{"formula": "Hf2ZrVZn2Ga2", "sg": "C222", "xc": "PET-OMat-S (machine-learned potential)", "shear modulus (VRH average) [GPa]": 46.28, "modulus of elasticity (Hill average) [GPa]": 121.5, "highest Γ-point phonon frequency of the simulation cell [cm-1]": 230.6, "ΔH_mix relative to HfZrZnGa (I-4m2) and HfVZnGa (I-4m2) [meV/atom]": 29.02, "Hill-averaged Poisson ratio": 0.313, "longitudinal sound velocity vl (polycrystalline) [km s⁻¹]": 4.288}
{"formula": "ordered Hf2.5Ti0.5Fe2Ni", "sg": "I4/mmm", "xc": "PET-OMat-S (machine-learned potential)", "shear modulus (VRH average) [GPa]": 56.50, "modulus of elasticity (Hill average) [GPa]": 151.0, "highest Γ-point phonon frequency of the simulation cell [cm-1]": 240.0, "ΔH_mix relative to Hf3Fe2Ni (P4/mmm) and Ti3Fe2Ni (P4/mmm) [meV/atom]": 9.915, "Hill-averaged Poisson ratio": 0.336, "longitudinal sound velocity vl (polycrystalline) [km s⁻¹]": 4.430}
{"formula": "CdAl4As4Se", "sg": "R3m", "xc": "PET-OMat-S (machine-learned potential)", "shear modulus (VRH average) [GPa]": 33.71, "modulus of elasticity (Hill average) [GPa]": 85.55, "stiffness matrix element C11 [GPa]": 112.0, "stiffness matrix element C12 [GPa]": 38.09, "stiffness matrix element C13 [GPa]": 32.25, "stiffness matrix element C33 [GPa]": 126.8}
{"formula": "Nb3N2", "sg": "R-3c", "xc": "MACE-MPA-0 (machine-learned potential)", "shear modulus (VRH average) [GPa]": 131.5, "modulus of elasticity (Hill average) [GPa]": 341.0, "stiffness matrix element C11 [GPa]": 454.9, "stiffness matrix element C12 [GPa]": 159.0, "stiffness matrix element C13 [GPa]": 221.3, "stiffness matrix element C33 [GPa]": 402.3}
{"formula": "Zn3S2Te", "sg": "P3m1", "xc": "PBEsol", "shear modulus (VRH average) [GPa]": 29.69, "modulus of elasticity (Hill average) [GPa]": 77.31, "stiffness matrix element C11 [GPa]": 111.3, "stiffness matrix element C12 [GPa]": 43.01, "stiffness matrix element C13 [GPa]": 38.34}
{"formula": "BeAg2GeSe4", "sg": "I-4", "xc": "PET-OMat-S (machine-learned potential)", "shear modulus (VRH average) [GPa]": 19.34, "modulus of elasticity (Hill average) [GPa]": 51.73, "stiffness matrix element C11 [GPa]": 75.85, "stiffness matrix element C12 [GPa]": 46.12, "stiffness matrix element C13 [GPa]": 43.97, "stiffness matrix element C33 [GPa]": 61.57}
{"formula": "Na2PbI4", "sg": "Cmmm", "xc": "PBEsol", "shear modulus (VRH average) [GPa]": 6.60, "modulus of elasticity (Hill average) [GPa]": 16.56, "Hill-averaged Poisson ratio": 0.255, "longitudinal sound velocity vl (polycrystalline) [km s⁻¹]": 2.045, "isotropic aggregate VS [km s⁻¹]": 1.173}
{"formula": "TiNiAs", "sg": "P6_3/mmc", "xc": "PET-OMat-S (machine-learned potential)", "shear modulus (VRH average) [GPa]": 51.90, "modulus of elasticity (Hill average) [GPa]": 139.4, "stiffness matrix element C11 [GPa]": 270.0, "stiffness matrix element C12 [GPa]": 142.2, "stiffness matrix element C13 [GPa]": 120.6, "stiffness matrix element C33 [GPa]": 138.2}
{"formula": "LaTi2NiPd", "sg": "I4mm", "xc": "MACE-MPA-0 (machine-learned potential)", "shear modulus (VRH average) [GPa]": 21.46, "modulus of elasticity (Hill average) [GPa]": 59.66, "stiffness matrix element C11 [GPa]": 124.9, "stiffness matrix element C12 [GPa]": 73.09, "stiffness matrix element C13 [GPa]": 77.62, "stiffness matrix element C33 [GPa]": 107.1}
{"formula": "Rb2Cd2OSe2", "sg": "C2/m", "xc": "SevenNet-l3i5 (machine-learned potential)", "shear modulus (VRH average) [GPa]": 9.95, "modulus of elasticity (Hill average) [GPa]": 25.62, "Hill-averaged Poisson ratio": 0.287, "longitudinal sound velocity vl (polycrystalline) [km s⁻¹]": 2.662, "isotropic aggregate VS [km s⁻¹]": 1.455, "elastic Debye temperature θD [K]": 157.7}
{"formula": "Cd3N2", "sg": "P63/mmc", "xc": "PBEsol", "shear modulus (VRH average) [GPa]": 27.76, "modulus of elasticity (Hill average) [GPa]": 76.68, "stiffness matrix element C11 [GPa]": 149.5, "stiffness matrix element C12 [GPa]": 114.3, "stiffness matrix element C13 [GPa]": 71.70, "stiffness matrix element C33 [GPa]": 157.8}
{"formula": "MgZrAuZn", "sg": "F-43m", "xc": "PET-OMat-S (machine-learned potential)", "shear modulus (VRH average) [GPa]": 41.38, "modulus of elasticity (Hill average) [GPa]": 108.9, "stiffness matrix element C11 [GPa]": 130.4, "stiffness matrix element C12 [GPa]": 82.57, "stiffness matrix element C44 [GPa]": 59.68, "Hill-averaged Poisson ratio": 0.316}
{"formula": "ordered Ga0.2Sc0.4In0.4N", "sg": "C2/m", "xc": "PBEsol", "shear modulus (VRH average) [GPa]": 116.8, "modulus of elasticity (Hill average) [GPa]": 292.5, "Hill-averaged Poisson ratio": 0.252, "longitudinal sound velocity vl (polycrystalline) [km s⁻¹]": 7.271, "isotropic aggregate VS [km s⁻¹]": 4.186}
{"formula": "La3Au3Sb2AsH3", "sg": "R3", "xc": "PET-MAD-S 1.6 (machine-learned potential)", "shear modulus (VRH average) [GPa]": 29.09, "modulus of elasticity (Hill average) [GPa]": 76.70, "highest Γ-point phonon frequency of the simulation cell [cm-1]": 1195, "ΔH_mix relative to LaAuAsH (P3m1) and LaAuSbH (P3m1) [meV/atom]": 3.814, "Hill-averaged Poisson ratio": 0.318, "longitudinal sound velocity vl (polycrystalline) [km s⁻¹]": 3.465}
{"formula": "BaCaAu2Ag2", "sg": "P-3m1", "xc": "PET-OMAD-S (machine-learned potential)", "shear modulus (VRH average) [GPa]": 18.37, "modulus of elasticity (Hill average) [GPa]": 49.30, "stiffness matrix element C11 [GPa]": 98.09, "stiffness matrix element C12 [GPa]": 62.60, "stiffness matrix element C13 [GPa]": 28.92, "stiffness matrix element C33 [GPa]": 60.43}
{"formula": "HfZrTa2Si2", "sg": "Cm", "xc": "PET-MAD-S 1.6 (machine-learned potential)", "shear modulus (VRH average) [GPa]": 98.65, "modulus of elasticity (Hill average) [GPa]": 243.2, "Hill-averaged Poisson ratio": 0.233, "longitudinal sound velocity vl (polycrystalline) [km s⁻¹]": 5.075, "isotropic aggregate VS [km s⁻¹]": 2.995, "elastic Debye temperature θD [K]": 381.9}